Compound	Symmetry	Case	Functional	Volume [Å³ per atom]
HfZrNbN₃	No. 164	biaxial ε∥ = -3%, (0001) plane	PET-OMat-S (machine-learned potential)	11.3
Ga₆AlP₃As₄	No. 160	-	GFN1-xTB (tight binding)	23.0